Simulation summary

a-HfO₂/a-In₃GaZn₂O₈ interface with a nearby oxygen vacancy, 3.4 Å into the amorphous HfO2 from interface 1, at a site bonded to 3 Hf
functional: hybrid DFT (HSE06)
remark: one site in one model; one charge is only metastable; the defect moves or rebonds away from this site; not converged with the cell's size; a lower structure may be missing; this method missed its lab check
trap energy ET − EV for the +2/0 transition, with respect to the a-HfO₂ valence band: 3.95 eV
depth of the (+2/0) defect level below the conduction band edge of amorphous HfO₂: 1.60 eV

hexagonal GaN, molybdenum in an interstitial position (Moᵢ)
functional: DD-RSH-CAM
remark: a lower state may be missing; a charge may not be stable; a further charge may be stable; this method missed its lab check
highest thermodynamically stable charge state: 5 e

Si (Fd-3m) with Bi on 1.85% of the Si sites (9.2×10²⁰ cm⁻³), periodic array of neutral dopants, at the undoped r2SCAN lattice
functional: DFT (r2SCAN)
remark: not checked against measurements
spin-orbit correction to the Fermi energy measured from the conduction band minimum of the undoped host with rigid bands at the same electron density: 0.000 eV

β-SiC, rhodium at the silicon position (Rh_Si), charge +1
functional: DFT (r2SCAN)
nearest-neighbor Rh–C distance (4 C atoms): 1.98 Å
spring constant along the Rh–C axis for each of the 4 nearest C atoms: 9.7 eV/Å²

reaction Mo(CO)* → Mo* + CO* on Si-terminated tetragonal MoSi₂(112)
functional: optB88-vdW//rev-vdW-DF2
remark: this method puts whole depositions too far uphill
reaction energy relative to isolated adsorbed species, without coadsorbate interactions: 1.21 eV

GeI⁻ + H dissociation channel of electron attachment to an isolated GeHI molecule
functional: r2SCAN-D4//ωB97X-D3(BJ)
remark: not checked against measurements
reaction threshold energy from thermochemistry at 0 K: 1.08 eV

bilayer of MoSSe (Se-Mo-S from the bottom) on WSe2 midway between AbA BaB and AbA CbC stacking, sites lettered from the bottom, anions in capitals, strained to a common lattice
functional: HSE06-D3(BJ) on r2SCAN+rVV10 geometries
remark: not checked against measurements; sensitive to the layer spacing, which this method didn't relax
energy measured from that of the AbA BaB registry: 41.09 meV per unit cell

non-crystalline Al₂O₃ carrying 7.2 OH per nm² of surface, C atom (bonded to 3 H and C; one of 2 alike) of intact adsorbed AlMe2(OiPr), coverage 0.90 per nm²
functional: r2SCAN ΔSCF on r2SCAN+rVV10 geometries
remark: its lab check passed, but had no case like this; one small patch, and a learned potential made the glass; the surface is metastable, as it has a lower form; a bond of the surface opens
C 1s binding energy (referenced to the vacuum level of the adsorbate-free surface, calibrated to one measured line): 289.87 eV

vitreous Si₄O₅N₂, one NH3 molecule, at one cell's bottleneck, in a ring of 8 Si, 4 N and 4 O atoms, centred 1.95 Å from the nearest atom of the undisturbed glass, closest contact H to O 2.32 Å
functional: rev-vdW-DF2 on r2SCAN+rVV10 geometries
remark: not checked against measurements; a learned potential made the glass
bottleneck energy of the easiest permeation path through the glass, relative to the permeant in vacuum: 0.66 eV
activation energy for diffusion, from the most stable site to the top of the easiest path through the glass: 2.49 eV

P21/c ZrO₂ with 12.5% of the cations replaced by Ga and 12.5% by Nb, stress-free, one quasi-random Zr24Ga4Nb4O64 cell
functional: r2SCAN+rVV10
effective coordination number of Ga: 5.3
d_mean(Ga), bond length: 1.990 Å
effective coordination number of Zr: 6.5
d_mean(Zr), bond length: 2.128 Å
effective coordination number of Nb: 6.1
d_mean(Nb), bond length: 2.023 Å

Si(001) with an overlayer of SiO₂ (model 2), Si atom (bonded to 4 Si at 2.33 to 2.44 Å; 1.3 Å from the defect's centre; 1.5 Å into the Si from the interface) at an O vacancy (charge 0; 0.9 Å into the Si from the interface) in a stack
functional: PBEsol ΔSCF on HSE06 geometries
remark: atoms' shifts narrowly missed their lab check; one small model of the interface; the frozen core made Si's shifts 12% too large in test molecules
Si 2p CLS vs. the average BE inside defect-free Si: -0.16 eV
initial-state part of ΔEB(Si 2p) w.r.t. the mean EB of interior sites in the Si with the defect absent: -0.19 eV
final-state component of the Si 2p CLS (vs. defect-free Si interior average): 0.03 eV

single Li atom on free-standing ML 1H-WS₂ with a pair of nearest-neighbour vacant S columns
functional: HSE06+rVV10 on r2SCAN+rVV10 geometries
remark: not checked against measurements; the top is a crossing of two electronic states
activation energy for penetration of the sheet from the site where it lands: 3.12 eV